H interstitial defect in the vicinity of the orthorhombic Hf0.5Zr0.5O2(100)/a-Al2O3 interface (d = 5.4 Å from interface 2 into a-Al2O3, bonding: 1 O (q = +1), 2 Al (q = -1)) was studied in TASK (remark: one site in one model; its depth differs with its charge; the same calculation in HSE06 missed its lab check), where its thermodynamic transition level (+1/-1) with respect to the valence band maximum of orthorhombic Hf0.5Zr0.5O2 equals 3.49 eV.
Within r2SCAN-D4//ωB97X-D3(BJ), the gas-phase dissociative ionization e⁻ + AlCl(NMe2)2 → AlCl(NMe2) + NMe2⁺ (rearranged) + 2 e⁻ (remark: not checked against measurements) is found to have a thermochemical onset at 0 K of 9.55 eV.
the gas-phase protolysis SiH2ClN(CH3)2 + HCl → SiHCl2N(CH3)2 + H2 was studied in CCSD(T)//ωB97X-D3(BJ) (remark: the same calculation in ωB97M-V missed its lab check on activation energies), where its H(TS) − H(separated reactants) at 298 K on the singlet (S = 0) surface equals 136.2 kJ/mol.
Within HISS, tantalum at the hafnium position in ordered Hf0.5Zr0.5O2 (Pc) (total magnetization (μB): 1 for q = 0, 2 for q = -1) (remark: such barriers missed their lab check, and real ones can be far lower) is found to have an electron capture barrier Eb (classical, CCD, initial charge state q = 0) of 0.01 eV and a Marcus barrier for electron capture in charge state 0 of 0.01 eV.
the product adduct Sc(N(CH3)2)2(CH3O)···HN(CH3)2 of the gas-phase protolysis of Sc(N(CH3)2)3 by CH3OH (singlet state) was studied in ωB97X-D3(BJ), where its d(H–N) for the bond formed by the reaction equals 1.02 Å and its Mayer bond index of the H-N bond that the reaction creates equals 0.95.
Within HSE06, aluminum at the hafnium position paired with hydrogen at an interstitial site in o-HfO2 (Pca2_1) (charge +1, spin 1/2, about C1 symmetry, nucleus: O with 3 Hf at 2.08 to 2.20 Å and 1 O at 2.29 Å, 2.29 Å from the atom with the most spin) (remark: a lower, rearranged state exists; the electron may be partly the host's own) is found to have a ¹⁷O principal hyperfine coupling constant (smallest in magnitude) of 0.49 MHz, a principal component of A(¹⁷O) with the second-largest magnitude of 1.59 MHz, a ¹⁷O A-tensor eigenvalue of largest magnitude of -158 MHz and an A_iso^core(¹⁷O) of 45.5 MHz.
Within r2SCAN+rVV10, the band of the Ge-Cl stretch of Cl bonded to Ge (one mode per cell) at the reacting site after the step SiH2Cl2(g) → SiH2Cl* + Cl* (at two bonded surface atoms (bare Ge and bare Ge)) on otherwise hydrogen-terminated Si(110) surface (in-plane cell area of 1.3 nm²) (remark: not checked against measurements; the product may have lower forms; less sure, as it couples to atoms that were held) is found to have an infrared intensity per cell for polarization perpendicular to the surface of 6.0 km/mol.
Indium interstitial migration in AlTiN2 (I4_1/amd) (alloy with an ordered atomic arrangement) was studied in optB86b-vdW on r2SCAN geometries (remark: not checked against measurements), where its activation energy for migration in three dimensions equals 2.87 eV and its solution energy at the highest saddle point, relative to bulk In equals 15.27 eV.
Within PBEsol on HSE06 geometries, gallium at the magnesium position paired with scandium at the magnesium position in MgO (charge -1, spin 1/2, about C2v symmetry, nucleus: O with 5 Mg at 2.03 to 2.13 Å and 1 Sc at 2.20 Å, 2.2 Å from the atom with the most spin, mean of 2 alike) (remark: not a gapped ground state in this method) is found to have a ¹⁷O hyperfine coupling (Axx + Ayy + Azz)/3 of -5.94 MHz, a ¹⁷O anisotropic HFCC A_aniso (A∥ = A_iso + 2A_aniso) of -3.49 MHz and a spin-up minus spin-down electron count in the atom's Voronoi cell of 0.030 electrons.
Within HISS, a Si dangling bond (backed by three Si, a centre of the Pb family) with added O near the interface of Si(001) surface covered with Si4O5N2 (located in Si, interface 1 at a distance of 0.9 Å) (remark: one site in one model; a lower structure may be missing; the passivant also bonds to other atoms; its rebonding leaves an atom further out short of a bond; the same calculation in HSE06 missed its lab check) is found to have a +1/0 trap level above the silicon valence band edge of 0.33 eV and a 0/-1 trap level above the silicon valence band edge of 1.37 eV.
An O atom (bonded to 1 In and 2 Ga at 1.83 to 2.20 Å) in amorphous In-Ga-Zn oxide (In:Ga:Zn = 1:4:1) (defect-free, quenched sample 3) was studied in r2SCAN with semicore states (remark: such values missed their lab check; a learned potential made the glass), where its C_Q(¹⁷O) equals 5.88 MHz.
Vacancy-mediated migration of magnesium in ZrB2 (P6/mmm) (substitutional on the Zr site, paired with V_Zr) was studied in r2SCAN (remark: not checked against measurements; may not be converged with the cell's size), where its Eb(solute–vacancy), with Eb > 0 for attraction equals -0.33 eV.
Interstitial Al in BN (F-43m) (charge +3) was studied in r2SCAN + T-matrix (remark: not checked against measurements; the defect's scattering is probably a little low; a charged defect's resonance can depend on the cell's size), where its lowest resonant phonon-scattering frequency, sharp or broad, from the scattering phase shifts equals 11 THz.
CH2NH* → CHNH* + H* on the Al-terminated D0₂₃ ZrAl3(110) surface was studied in rev-vdW-DF2, where its transition-state C–H bond length for the bond being broken equals 1.60 Å, its modulus of the imaginary harmonic frequency of the transition structure on a rigid slab equals 787 cm^-1, its net QTAIM charge on the adsorbate in the transition state equals -1.91 e and its zero-point energy correction to the forward activation energy equals -0.16 eV.
Within optB88-vdW on rev-vdW-DF2 geometries, an ordered monolayer of the sulfonic acid C6H6O3S (R-SO3H → RSO3* + ½ H2, R = phenyl) on unfunctionalized TiN(100) (areal density 3.2 nm⁻², 2-molecule supercell) (remark: not checked against measurements; noisy by about 0.05 eV) is found to have a work function of the surface without the monolayer of 3.19 eV.
The reaction Cl(g) → Cl(surface) on bare Rh(111) following chlorine adsorption, 12.1 × 10¹⁴ cm⁻² Cl added (surface area of 0.75 nm² per cell) was studied in RPBE//r2SCAN+rVV10 (remark: r2SCAN+rVV10 missed its lab check; a rebuilt layer, which a real surface needn't reach; r2SCAN+rVV10's magnetism here may be an artefact), where its ΔEr averaged over coverage from 0 to this value equals -2.24 eV.
A Cl atom (in Cl3Ti; bonded to Ti; one of 2 alike) of reacted TiCl4 (split into Cl3Ti (on In and O) and Cl (on In)) on C-type (bixbyite) In2O3(111) without adsorbates (at a coverage of 0.56/nm²) was studied in r2SCAN ΔSCF on r2SCAN+rVV10 geometries (remark: its lab check passed, but had no case like this; other products may be lower), where its BE(Cl 2p3/2) relative to E_vac of the surface prior to adsorption (single-line experimental calibration) equals 203.51 eV.
Al on Sc's site next to Zr on Sc's site in cubic Sc2O3 (Ia-3) (charge -1, on the Sc site with 6 O at 2.12 Å and the Sc site with 6 O at 2.08 to 2.16 Å, atom: Al with 6 O at 1.89 to 1.99 Å, part of the defect) was studied in r2SCAN ΔSCF (remark: such values missed their lab check, which had only other elements), where its Al 2p XPS chemical shift vs. Al on the Sc site (q = 0) equals -0.36 eV, its initial-state contribution to the Al 2p core-level shift relative to substitutional Al on the Sc site in charge state 0 equals -0.28 eV and its final-state contribution to the Al 2p core-level shift relative to Al on the Sc site in charge state 0 equals -0.08 eV.
Mg on C's site next to O on C's site in C (Fd-3m) (charge +2, spin 1, about C3v symmetry, nucleus: C with 4 C at 1.52 to 1.55 Å, 2.32 Å from the atom with the most spin, mean of 3 alike) was studied in PBEsol on HSE06 geometries, where its ¹³C Fermi contact term a equals 10.1 MHz, its ¹³C anisotropic hyperfine parameter b (A∥ = a + 2b) equals 2.46 MHz and its spin-up minus spin-down electron count in the atom's Voronoi cell equals 0.036 electrons.
Within r2SCAN, Ag migration by the vacancy mechanism in RuSi (Pm-3m) (on Ru's site, paired with a vacancy of Ru) is found to have a QB(Ag, TS) from Bader charge analysis of -0.22 e, a transition-state silver magnetic moment of 0 μB, a V_rel (saddle point) of 8.9 Å^3, a shortest Ag-Si interatomic distance at the saddle point of 2.59 Å and a shortest Ag-Ru interatomic distance at the saddle point of 2.86 Å.
Within r2SCAN with HSE06 band edges + a polaron self-interaction correction, potassium at the dysprosium position in C-type Dy2O3 (Wyckoff 8a site, 6-fold coordinated by O, mean neighbour distance 2.28 Å) (remark: such peaks were too low in GaN) is found to have an emission peak energy for radiative electron capture in charge state -1 of 2.95 eV.
Within HISS + transition-state theory with a kT/h prefactor, a regular Si-O bond near the interface of SiO2 on Si(001) (0.7 Å into the amorphous SiO2 from interface 1, total charge 0, reaction: Si-O + NH3 → Si-NH2 + H-O) (remark: one path at one site in one model; the bonds that change differ from those named; not checked against measurements) is found to have a base-10 logarithm of the zero-point-corrected forward rate in s⁻¹ at 125 °C of -18.5, a base-10 logarithm of the zero-point-corrected forward rate in s⁻¹ at 400 °C of -5.4, a common logarithm of the zero-point-corrected back-reaction rate in s⁻¹ at 125 °C of 4.6 and a common logarithm of the zero-point-corrected back-reaction rate in s⁻¹ at 400 °C of 8.2.
the aq. reaction producing GeH(OH)2(ONH2) + SiH4 from NH2OH + GeH(OH)2(SiH3) (undissociated solutes at 1 mol L⁻¹ in pure water, no explicit solvent molecules) was studied in ωB97M-V/C-PCM//B3LYP-D4 (remark: checked against only a few measurements), where its reaction free energy at 25 °C equals -30.6 kJ/mol.
An In atom (with a share of the trapped electrons; neighbours O at 2.12, 2.13, 2.25, 2.28 and 2.37 Å; nearest metal In at 2.80 Å; 2.38 Å from the defect) at an O vacancy with one H 3.0 Å away (charge -1; as H on metal; the missing O was bonded to 2 In and 1 Zn; the metals nearest to the vacant site are In at 1.4 Å, In at 2.4 Å, Zn at 2.6 Å, Ga at 3.1 Å and In at 3.7 Å) in amorphous InGaZnO4 of low density (4.75 g/cm³) was studied in r2SCAN (remark: such values missed their lab check, which had only other elements; a learned potential made the glass; metals trap two of the electrons, and in HSE06 such forms are almost never as stable as charge +1), where its ¹¹⁵In NQCC (C_Q) equals 213 MHz and its asymmetry parameter η of the electric field gradient tensor equals 0.59.
An O atom (bonded to 2 Ge at 1.73 to 1.79 Å with an angle of 136°; 3.6 Å from the defect's centre; 0.5 Å into the amorphous GeO2 from the interface) at a Ge dangling bond (backed by three Ge) (charge 0; spin moment 1 μB; 1.0 Å into the Ge from the interface) in a stack of GeO2 on Ge(111) was studied in r2SCAN ΔSCF on HSE06 geometries (remark: atoms' shifts narrowly missed their lab check; one small model of the interface; the mean of any spin-split line), where its ΔEB(O 1s) relative to the same atom in the defect-free system equals -0.01 eV.
gaseous Ir(MeCp)(C2H4) (name: (ethylene)(methylcyclopentadienyl)iridium) was studied in binary-encounter-Bethe (BEB) theory on G0W0 levels//ωB97X-D3(BJ) (remark: not checked against measurements), where its maximum total electron-impact ionization cross section equals 29.7 Å² and its electron energy E_max at peak ionization cross section equals 68 eV.
vacant O site near the junction of HfO2 with the (001) surface of Ge (1.1 Å into the amorphous HfO2 from interface 2, the lower (001) face of Ge against HfO2, at a site bonded to 1 Ge + 1 Hf) was studied in HSE06 (remark: one site in one model; one charge is only metastable; this method missed its lab check), where its -1/-2 trap level above the germanium valence band edge equals 1.39 eV, its separation of the Ge conduction-band bottom from the -1/-2 charge-state transition level, E_CBM − ε equals -0.72 eV, its (-1/-2) charge transition level above the VBM of amorphous HfO2 equals 3.17 eV and its conduction band minimum of amorphous HfO2 minus the (-1/-2) charge transition level equals 2.39 eV.
An O atom (of a hydroxyl; neighbours Ga at 1.83 Å (which has 4 O), Ga at 1.94 Å (4 O); H at 1.006 Å; 1.01 Å from the defect) at interstitial H (charge +1; as a hydroxyl; nearest metals Ga at 2.3 Å, Ga at 2.4 Å, Ga at 2.4 Å, Ga at 2.5 Å and Ga at 2.9 Å) in amorphous Ga2O3 (1 eV broadening, energy scale calibrated to ZnO's measured peak) was studied in r2SCAN with a full core hole (remark: such values missed their lab check; a learned potential made the glass), where its oxygen K-edge XAS onset (0.25 Mb cross-section threshold) equals 534.06 eV, its O K-edge XAS centroid (528–548 eV) equals 540.01 eV and its E_peak of the O K-edge absorption (single peak) equals 539.8 eV.
Within r2SCAN ΔSCF on r2SCAN+rVV10 geometries, a surface Ta atom (bonded to H and 10 Ta; 0.1 Å below the adsorbate-free surface's top heavy atom) beside reacted AlMe3 (split into C2H5Al (on Ta), H (on Ta) and CH3 (on Ta)) on bare Ta(110) (coverage 0.81 per nm²) (remark: its lab check passed, but had no case like this; other products may be lower) is found to have a Ta 4f7/2 BE (vs. EF, one-point calibration to experiment) of 21.88 eV, a Ta 4f7/2 core-level shift with respect to the substrate line of 0.31 eV, an initial-state part of BE(Ta 4f7/2) − BE(substrate Ta 4f7/2) of 0.38 eV and a Ta 4f7/2 final-state shift vs. the substrate line of -0.07 eV.
Within r2SCAN-D4/SMD//B3LYP-D4, the aqueous cleavage of the Si-N bond of Si(NHSiH3)2(NH2)-NH2 (a cluster model of silicon nitride) by HF2⁻ with NH4⁺ (3 further explicit waters, etchant at 1 mol/L, its parts already together, an alternative to the lowest path found, associative path) (remark: this method missed its lab check; ωB97M-V's Si-N barriers are far below those from measured etch rates) is found to have an activation free energy at 25 °C (largest rise from the reactants or any earlier minimum) of 29.3 kJ/mol.
The etch step (*N)(*O)2Si(NH2) + HCl(g) → (*O)2SiCl(NH2) + *NH (HCl breaking the Si-N back bond) on amorphous Si2N2O surface with 1.7 NH2/nm², 3.4 OH/nm² and 3.4 NH/nm² (Si site, starting coordination 2 O (1.63, 1.64 Å) + 2 N (1.71, 1.72 Å), rupture of the 1.72 Å bond, lateral cell area 1.18 nm²) was studied in transition-state theory on RPBE//r2SCAN+rVV10 (remark: r2SCAN+rVV10 missed its lab check on barriers; its edge-sharing tetrahedra may be unusually reactive; one patch of a glass that a learned potential made; one site of one small amorphous model; the surface is metastable, as it has a lower form), where its log10 of the forward rate per vacant site (s⁻¹) from the gas at a reactant partial pressure of 1 Torr and 250 °C equals -9.7 and its log10 of the forward rate per vacant site (s⁻¹) from the gas at a reactant partial pressure of 1 Torr and 600 °C equals -4.8.
Within r2SCAN on HSE06 geometries, germanium at the yttrium position paired with nitrogen at the oxygen position in bixbyite Y2O3 (charge +1, spin 1/2, on the Y site with 6 O at a mean 2.28 Å, about C1 symmetry, nucleus: N with 1 Ge at 1.86 Å and 3 Y at 2.54 to 2.64 Å, part of the defect and with the most spin) (remark: in a test radical the isotropic part was over 25% off the all-electron value) is found to have an isotropic hyperfine parameter A_iso of ¹⁴N of 47.9 MHz and a ¹⁴N dipolar HFCC A_dip (A∥ = A_iso + 2A_dip) of 37.8 MHz.